{"formula": "monoclinic HfO2", "sg": "P21/c, No. 14", "case": "pair made of a Zr-for-Hf substitution and a W-for-Hf substitution (Zr_Hf–W_Hf), charge +1, spin 1/2, about C1 symmetry", "xc": "DD-PBE0 on HSE06 geometries", "summed spin population Σρ(Hf) [electrons]": 0.03, "summed spin population Σρ(O) [electrons]": 0.21, "summed spin population Σρ(W) [electrons]": 0.76, "summed spin population Σρ(Zr) [electrons]": 0.00}
{"formula": "ordered Hf0.5Zr0.5O2", "sg": "Pc, No. 7", "case": "pair made of a Ta-for-Hf substitution and a Si-for-Hf substitution (Ta_Hf–Si_Hf), polar orthorhombic phase, Hf and Zr in alternate (001) planes, charge 0, spin 1/2, about C1 symmetry", "xc": "DFT-HSE06", "remark": "this charge is never the stable one", "summed spin population Σρ(Hf) [electrons]": 0.01, "summed spin population Σρ(O) [electrons]": 0.23, "summed spin population Σρ(Si) [electrons]": 0.00, "summed spin population Σρ(Ta) [electrons]": 0.68, "summed spin population Σρ(Zr) [electrons]": 0.08}